First-principles data

PBEsol predicts that the band of the bend of OH bonded to Hf and Si (one mode per cell) at the reacting site before the step O-Hf(NEtMe)(OH)2* + H2O → O-Hf(OH)3* + HNEtMe (earlier: Hf(NEtMe)4 binds at O-H and loses NEtMe as HNEtMe, then H2O replaces the grafted group's NEtMe with OH, releasing HNEtMe (twice)) on (101) surface of α-cristobalite SiO2 with 4.9 Q³ silanols/nm² (computational cell 1.6 nm² in area) (remark: not checked against measurements) has an absolute IR intensity A per cell (E-field perpendicular to the surface) of 40 km/mol.